DFT results

Crystal, Space group, Theory, Result
Ag14AuAl, No. 38, r2SCAN meta-GGA, n(Ag 4d) per atom summed over filled states 9.9; occupied Ag 4d band center relative to the Fermi level -4.85 eV; n(Au 5d) per atom summed over filled states 9.8; occupied Au 5d band center relative to the Fermi level -4.73 eV; n(Al 3p) per atom summed over filled states 2.7; occupied Al 3p band center relative to the Fermi level -3.52 eV
YRh2Sb, No. 11, r2SCAN meta-GGA, n(Y 4d) per atom summed over filled states 2.0; occupied Y 4d band center relative to the Fermi level -2.91 eV; n(Rh 4d) per atom summed over filled states 8.5; occupied Rh 4d band center relative to the Fermi level -2.52 eV; n(Sb 5s) per atom summed over filled states 1.4; occupied Sb 5s band center relative to the Fermi level -10.68 eV
Ca3Sn2Si4O14, C2/c, r2SCAN meta-GGA, n(Sn 5s) per atom summed over filled states 1.1; mean energy of the filled tin 5s states measured from the valence band edge -4.88 eV; n(Sn 5p) per atom summed over filled states 1.0; mean energy of the filled tin 5p states measured from the valence band edge -4.45 eV; n(Si 3p) per atom summed over filled states 0.9; mean energy of the filled silicon 3p states measured from the valence band edge -5.95 eV
La2Ti2O5Se2, No. 12, r2SCAN meta-GGA, n(O 2p) per atom summed over filled states 4.8; mean energy of the filled oxygen 2p states measured from the valence band edge -4.10 eV; n(Se 4p) per atom summed over filled states 4.5; mean energy of the filled selenium 4p states measured from the valence band edge -1.55 eV